{"compound": "ScCrTeO6", "space_group": "No. 150", "method": "r²SCAN+U", "volume per atom [Å3/atom]": 11.2}
{"compound": "Nd2O2(O2)", "space_group": "No. 12", "method": "r2SCAN", "volume per atom [Å3/atom]": 14.6}
{"compound": "InGeSe3", "space_group": "R-3", "method": "r²SCAN+rVV10", "volume per atom [Å3/atom]": 25.5}
{"compound": "LiY27B53", "space_group": "No. 187", "method": "PBEsol", "volume per atom [Å3/atom]": 11.9}
{"compound": "Hf4C3", "space_group": "No. 15", "method": "r2SCAN", "volume per atom [Å3/atom]": 14.3}
{"compound": "Cu2Ga2Te3S", "space_group": "No. 5", "method": "r²SCAN+rVV10", "volume per atom [Å3/atom]": 24.5}
{"compound": "TaVMo2B4", "space_group": "No. 38", "method": "r2SCAN", "volume per atom [Å3/atom]": 10.2}
{"compound": "ScNi6Ge4", "space_group": "No. 187", "method": "r2SCAN", "volume per atom [Å3/atom]": 13.1}